Relaxed structures from a DFT study of a free-standing (201) film of 8 cation layers cut from antipolar orthorhombic (Pbca) HfO2; indexed on a 10.0 × 5.2 × 5.0 Å cell, with 6 H2O taken up on each face per 74 Å² cell

They can include metastable forms, forms that only their symmetry keeps from distorting, and reference structures, such as a clean host or a free molecule. Many lattices were held, and may come from another functional. Learned potentials proposed many of the starting structures, and made any amorphous part.

A film (24 H, 32 Hf and 76 O atoms), relaxed in r2SCAN+rVV10:
132
Lattice="5.2154 0 0 0 14.1844 0 0 0 31.7" pbc="T T F"
H 2.805 9.965 7.024
H 1.907 0.786 7.126
O 0.019 8.685 7.194
H 3.187 7.486 7.26
H 0.649 7.95 7.315
H 1.269 9.779 7.321
O 2.065 10.372 7.492
O 2.348 0.113 7.646
H 3.042 5.247 7.787
O 2.505 7.117 7.833
H 3.016 12.557 7.957
H 5.147 4.16 8.084
H 4.842 8.82 8.094
O 3.488 4.491 8.212
O 0.696 3.561 8.308
H 0.218 2.725 8.486
O 3.374 12.374 8.845
H 5.212 12.098 8.89
H 4.316 5.737 9.188
O 3.862 2.037 9.468
O 3.818 9.159 9.468
O 0.716 11.913 9.517
Hf 2.827 0.26 9.593
Hf 2.455 3.532 9.721
O 1.221 8.96 9.731
Hf 2.44 10.676 9.717
Hf 2.534 7.428 9.847
O 1.405 1.705 9.886
O 4.449 6.401 9.906
O 1.803 5.554 10.185
O 4.573 14.16 10.731
O 3.991 3.894 11.183
Hf 5.028 9.167 11.23
O 3.877 11.027 11.222
Hf 5.068 1.961 11.256
O 1.996 13.596 11.29
Hf 0.211 5.425 11.516
Hf 0.225 12.53 11.528
O 1.271 3.565 11.576
O 1.391 10.655 11.579
O 3.34 8.057 11.698
O 0.808 7.45 11.942
O 3.289 1.813 12.469
O 0.668 1.217 13.02
O 3.853 5.683 13.005
Hf 2.814 3.779 13.093
Hf 2.828 10.92 13.14
O 3.997 12.771 13.071
Hf 2.447 0.127 13.25
O 1.354 5.385 13.334
Hf 2.438 7.252 13.325
O 4.603 9.825 13.337
O 1.278 12.429 13.396
O 1.969 9.254 13.955
O 4.578 3.603 14.22
O 3.867 0.386 14.832
O 1.961 3.043 14.781
O 3.987 7.478 14.795
Hf 5.035 5.591 14.886
Hf 5.05 12.727 14.937
Hf 0.194 1.904 15.001
Hf 0.184 9.063 15.038
O 1.38 0.057 15.14
O 1.243 7.169 15.127
O 3.283 11.58 15.148
O 0.651 11.036 15.748
O 3.255 5.391 15.969
O 3.98 2.188 16.579
O 0.669 4.848 16.569
O 3.856 9.255 16.584
Hf 2.802 0.338 16.719
Hf 2.793 7.361 16.679
Hf 2.434 3.703 16.78
Hf 2.432 10.83 16.824
O 1.254 1.859 16.885
O 1.382 8.944 16.913
O 4.573 13.394 16.934
O 1.975 12.819 17.492
O 4.584 7.168 17.754
O 3.875 4.005 18.323
O 1.996 6.601 18.385
Hf 5.047 9.172 18.388
O 3.975 11.049 18.372
Hf 5.04 2.111 18.463
O 1.376 3.657 18.647
Hf 0.219 5.506 18.579
Hf 0.219 12.641 18.616
O 3.258 1.026 18.705
O 1.26 10.734 18.707
O 0.666 0.427 19.243
O 3.384 8.957 19.68
O 0.734 8.378 20.033
O 3.999 5.782 20.149
O 3.871 12.871 20.12
Hf 2.822 3.892 20.185
Hf 2.828 11.009 20.178
O 4.59 2.83 20.419
Hf 2.419 0.271 20.474
O 1.275 5.41 20.502
Hf 2.44 7.279 20.48
O 1.378 12.52 20.515
O 1.933 2.264 20.981
O 4.497 10.822 21.433
O 3.958 0.56 21.837
O 1.966 9.949 21.818
Hf 0.007 8.994 21.895
Hf 5.049 5.761 22.006
O 3.866 7.505 21.99
Hf 4.96 12.906 21.967
Hf 0.187 1.987 22.113
O 1.175 0.197 22.242
O 3.348 4.469 22.195
O 1.238 7.261 22.276
H 2.341 10.281 22.642
H 2.564 4.35 22.765
O 0.808 4.072 22.858
O 3.273 12.554 23.133
H 2.882 13.433 23.253
H 1.776 12.048 23.584
H 2.248 7.648 23.687
O 0.778 11.99 23.656
H 0.541 3.821 23.759
O 5.207 9.433 23.901
H 0.488 11.07 23.908
O 4.938 2.218 24.078
O 4.569 6.017 24.213
H 3.827 6.685 24.396
H 3.336 8.541 24.366
O 2.704 7.823 24.548
H 0.522 8.928 24.53
H 4.563 1.518 24.613
H 4.325 5.208 24.676
